hexagonal MoP (space group No. 187) by PBEsol on rescaled r²SCAN geometries (remark: not checked against measurements) => bulk Sharvin conductance per unit area in the [11-20] direction at room temperature 0.628 ×10¹⁵ S/m²
gas-phase ligand-exchange reaction BCl3 + Si2H6 → BHCl2 + SiH3SiH2Cl by ωB97X-D3(BJ) => ΔS_rxn at 298 K and 1 bar 26.0 J/(mol K), zero-point vibrational energy contribution to the heat of reaction 4.4 kJ/mol
bare Ru(0001) slab, N atom (in C8H24N4Ta; bonded to 2 C and Ta, and to Ru of the surface; N-C 1.46 Å, N-Ta 2.32 Å, N-surface Ru 2.15 Å) of reacted Ta(NMe2)5 (split into C8H24N4Ta (on Ru) and C2H6N (on Ru)), areal coverage of 0.99 per square nanometer by PBEsol ΔSCF on r²SCAN+rVV10 geometries (remark: its lab check passed, but had no case like this; other products may be lower) => binding energy of the N 1s photoemission line (zero at the Fermi level, calibrated using one measured line) 398.68 eV
the reaction Rh(CH2CHCH2)3(g) + 3/2 H2(g) → Rh(s) + 3 CH3CHCH2(g) by CCSD(T) with measured sublimation enthalpies => enthalpy of reaction at 298 K -1.95 eV
antipolar o-Hf0.5Zr0.5O2 (Pbca) with 3.12% Ca cation substitution compensated by 1.56% vacancies on the O sublattice, epitaxially strained to the (001) plane of the polar phase at -2% biaxial strain, in its own lowest-energy orientation, single Zr16Hf15CaO63 SQS by r²SCAN+rVV10 => ECN of Ca 6.0, average first-shell bond length of Ca 2.304 Å, ECN of Hf 6.7, average first-shell bond length of Hf 2.127 Å, ECN of Zr 6.7, average first-shell bond length of Zr 2.147 Å
SiH2I2 adsorbed on bare θ-TaN(0001), ending in Ta, coverage 1.12 per nm², reacted: split into SiH2 (on Ta) and 2 × I (on Ta), 2 I-Si bonds opened by vdW-DF2 (remark: the same calculation in r2SCAN+rVV10 missed its lab check; the surface is metastable, as it has a lower form) => reactive adsorption energy E_ads vs. gas-phase adsorbate (more negative = stronger binding) -5.12 eV
alpha-quartz SiO2 (space group P3221), B on Si's site next to C on O's site, charge 0, spin 1/2, about C1 symmetry, nucleus: Si with 3 O at 1.62 to 1.63 Å and 1 C at 1.85 Å, 1.85 Å from the atom with the most spin by HSE06 (remark: the isotropic part lacks core polarization) => ²⁹Si principal hyperfine coupling constant (smallest in magnitude) 48.7 MHz, middle principal silicon-29 HFC value by magnitude 57.2 MHz, ²⁹Si principal hyperfine coupling constant of largest magnitude 60.2 MHz
isolated neutral Mo–Lu atom pair, lowest-energy state found, separate α and β spatial orbitals by scalar-relativistic r²SCAN => excess of α over β electrons at an interatomic distance of 1.4 Å 1, excess of α over β electrons at an interatomic distance of 1.5 Å 1, excess of α over β electrons at an interatomic distance of 1.6 Å 1, excess of α over β electrons at an interatomic distance of 1.8 Å 3, excess of α over β electrons at an interatomic distance of 2 Å 3
interstitial H near the interface of Hf0.5Zr0.5O2/SiO2 on Si(001), 1.0 Å into the Si from interface 1, the upper (001) face of Si against SiO2, bonded to 2 Si at charge +1, bonded to 1 Si at charge -1, Fermi level at the VBM of Si, against H2 molecules by r2SCAN (remark: one site in one model; not checked against measurements) => defect formation energy in charge state +1 0.72 eV
F-Si(100) surface (2×1, 1 F on each dimer atom), etch step (*Si)2(*SiF)SiF + HF(g) → (*Si)(*SiF)SiF2 + *SiH (HF breaking the Si-Si back bond; biaxially strained by -2%), simulation box with 1.14 nm² in-plane area by RPBE//r²SCAN+rVV10 (remark: r2SCAN+rVV10 missed its lab check on barriers) => activation energy from the adsorbed state 1.53 eV, E_TS (relative to separated reactants) 1.57 eV, reverse barrier 1.76 eV, effective barrier (largest energy rise from an earlier to a later state along the pathway) 1.57 eV
first-order saddle point along the gas-phase oxidative-addition pathway from Ru(CO)4 + CH4 to RuH(CH3)(CO)4, along the singlet reaction coordinate by ωB97X-D3(BJ) => magnitude of the imaginary vibrational frequency 1046 cm-1, Hirshfeld charge of the first reactant fragment 0.07 e
Ta (space group Im-3m), in tension along [100], other stresses relaxed by r2SCAN (remark: not checked against measurements) => ε_eng at peak tensile stress 16.4 %